When the recoil ejection of SiBr from the surface of (111) face of silicon with Br at a coverage of 7.8 nm⁻² substituting for H in an original termination of one H per outermost atom (T = 0 K, supercell area 1.15 nm², outward normal recoil of the whole SiBr species, with its Si atom 2.23 Å deeper than the topmost atom and 3 Si–Si bonds to the surface) is calculated with r²SCAN molecular dynamics (remark: this method missed its lab check on differences between elements' cohesive energies; a weaker kick already tears the group apart; the threshold for a recoil of one of its atoms alone could be quite different), the threshold recoil energy is 15.7 eV and the ratio of the threshold recoil energy to the frozen-atom removal energy is 2.60.